Crystal	Space group	Method	Result
orthorhombic Al₅Pd₃La	Cmcm, no. 63	r²SCAN	number of electrons in occupied 5d states per La atom 1.9; La 5d-band center vs. E_F (occupied states) -1.96 eV; number of electrons in occupied 4f states per La atom 0.1; La 4f-band center vs. E_F (occupied states) -1.61 eV; number of electrons in occupied 4d states per Pd atom 9.3; Pd 4d-band center vs. E_F (occupied states) -4.04 eV
monoclinic barium bromate	C2/c, no. 15	r²SCAN	nearest-neighbour Br–O distance 1.65 Å; nearest-neighbour Ba–O distance 2.79 Å